{"compound": "In3BN2As2", "space_group": "Cm", "method": "HSE06", "energy of formation [eV/atom]": 0.08}
{"compound": "TiMo2Al2", "space_group": "P4/mbm", "method": "PBEsol", "energy of formation [eV/atom]": -0.20}
{"compound": "ZnBaSi3", "space_group": "I4mm", "method": "r2SCAN+SOC", "energy of formation [eV/atom]": -0.19}
{"compound": "WSn2MgO6", "space_group": "R3", "method": "r²SCAN", "remark": "doubtful", "energy of formation [eV/atom]": -2.00}
{"compound": "CdSnCl6", "space_group": "R-3", "method": "SevenNet-l3i5 (machine-learned potential)", "energy of formation [eV/atom]": -0.96}
{"compound": "ZnGePAs", "space_group": "R3m", "method": "HSE06", "energy of formation [eV/atom]": -0.21}
{"compound": "Al4In3P4As3", "space_group": "R3m", "method": "PBEsol", "energy of formation [eV/atom]": -0.35}
{"compound": "baddeleyite-type NbNO", "method": "r²SCAN", "energy of formation [eV/atom]": -1.99}
{"compound": "Lu3YSb2Se2", "space_group": "Cm", "method": "HSE06", "energy of formation [eV/atom]": -1.54}
{"compound": "Au3VY2", "space_group": "R-3m", "method": "PET-OMat-S (machine-learned potential)", "energy of formation [eV/atom]": -0.42}
{"compound": "Sn2Ge3Se2Te2S", "space_group": "Cm", "method": "PBEsol", "energy of formation [eV/atom]": -0.22}
{"compound": "CoYC2", "space_group": "Amm2", "method": "LDA", "energy of formation [eV/atom]": -0.46}
{"compound": "Sr4ZnTl", "space_group": "P4/mmm", "method": "SG4", "energy of formation [eV/atom]": -0.19}
{"compound": "BeRb4As2", "space_group": "R-3m", "method": "SevenNet-l3i5 (machine-learned potential)", "energy of formation [eV/atom]": -0.41}
{"compound": "Cu3Ni2Ag", "space_group": "P6/mmm", "method": "r2SCAN+rVV10", "energy of formation [eV/atom]": 0.24}
{"compound": "TiHfCN", "space_group": "P-6m2", "method": "PBEsol", "energy of formation [eV/atom]": -1.24}